First-principles data

## vanadium monotelluride (VTe) (Cmcm, orthorhombic), (001) biaxial strain, ε = +1%
HSE06 results
net spin moment: 0.00 Bohr magnetons per atom

## AuCu2Sn4 (C2/m, monoclinic)
PBEsol results
remark: without LO-TO splitting
maximum zone-center phonon frequency (no LO-TO splitting): 160 cm-1

## Ca2CuInO3S (P4/nmm, tetragonal), same cell size and shape as Sr2CuInO3S
M06-SX results
photon energy at which the absorption coefficient reaches 10 μm⁻¹: 3.727 eV
optical reflectance for 589 nm light: 14.73 %
n at 589 nm: 2.241
imaginary part of the refractive index at 589 nm: 0.098
n at 193 nm: 2.375
imaginary part of the refractive index at 193 nm: 0.756

## Ba3CaTe2Se2 (Ima2, orthorhombic)
HSE06 results
E_f: -2.09 eV atom⁻¹